Simulation summary

When an O atom (bonded to 2 In and 2 Zn; 2.48 Å from the defect) at interstitial H (charge -1; as H on metal; nearest metals In at 1.9 Å, In at 2.0 Å, In at 2.9 Å, Zn at 3.1 Å and Zn at 3.4 Å) in amorphous In-Zn oxide (In:Zn = 5:1) is calculated with r²SCAN (remark: not checked against measurements; a learned potential made the glass; usually not the lowest form at this charge; without the cell's charged background, about 0.2 eV higher per unit of positive charge; with the core hole its sign may differ), the initial-state oxygen 1s core-electron binding energy minus its mean value in the film without defects is -0.23 eV and the defect-induced initial-state shift in the O 1s binding energy of the same atom is -0.18 eV. When vanadium (V, which isn't a vacancy) on In's site in bixbyite In2O3 (Ia-3) (charge 0, spin 1, on the In site with 6 O at a mean 2.19 Å, about C2 symmetry, nucleus: In with 6 O at 2.14 to 2.23 Å, 3.33 Å from the atom with the most spin, mean of 2 alike) is calculated with r2SCAN on HSE06 geometries, the site spin magnetisation (Voronoi-cell integration) is 0.006 electrons. When the reaction SiH3N(CH3)2* → N(CH3)2* + SiH3* on Ni/Si-terminated NiSi(010) (axes b < a < c) is calculated with rev-vdW-DF2, the transition-state N–Si bond length for the bond being broken is 3.06 Å, the magnitude of the imaginary frequency at the transition state in the rigid-slab approximation is 153 cm-1, the Bader charge on the adsorbate in the transition state (net) is -0.70 e and the ΔZPE‡ (forward) is -0.05 eV. When dicobalt hexacarbonyl tert-butylacetylene adsorbed on bare β-Si3N4(0001) (coverage 0.67 per nm², intact) is calculated with r2SCAN+rVV10 (remark: partly dissociated, with a bond stretched by over 18%; the surface is metastable, as it has a lower form; at best metastable, as a reacted form is lower in r2SCAN+rVV10; a bond of the surface opens), the net Bader charge of the adsorbate is -1.08 e and the adsorption-induced change in vacuum level, ΔE_vac is -0.03 eV. When an isolated Al adatom on Rh(111) under 1.5% biaxial compressive strain is calculated with transition-state theory on RPBE with PBEsol's prefactor (remark: not checked against measurements; only a scale, as the barrier is under 3 kT), the rate constant k_hop(400 °C) per path, easiest direction is 2.1e+11 s⁻¹. We ran r²SCAN on an O atom (bonded to 4 In at 2.19 to 2.41 Å) in amorphous phase of In-Ga-Zn-O with 2:1:2 cation stoichiometry (defect-free, quenched sample 5) (remark: such values missed their lab check; a learned potential made the glass) and found that its C_Q (e²qQ/h) of ¹⁷O is -2.60 MHz and its electric field gradient asymmetry parameter is 0.59. When the aqueous oxidation of the Ge-Sn bond of GeH2(OH)-SnH3 (a cluster model of GeSn) by H2O2 (3 further explicit waters, etchant at 1 mol/L, an alternative to the lowest path found, one-step oxidation) is calculated with r2SCAN-D4/SMD//B3LYP-D4 (remark: this method missed its lab check), the Gibbs energy of activation at 25 °C taken as the largest increase from the reactants or any preceding minimum is 107.4 kJ mol⁻¹. When an O atom (bonded to 2 In and 1 Zn; 3.20 Å from the defect) at interstitial H (charge +1; as a hydroxyl; nearest metals Zn at 2.2 Å, Zn at 2.4 Å, Zn at 2.4 Å, Zn at 2.5 Å and Zn at 3.2 Å) in amorphous phase of In-Ga-Zn-O with 2:1:3 cation stoichiometry is calculated with r²SCAN (remark: such values missed their lab check; a learned potential made the glass; includes a lasting rearrangement of the glass), the C_Q (e²qQ/h) of ¹⁷O is 3.85 MHz and the electric field gradient asymmetry parameter is 0.61.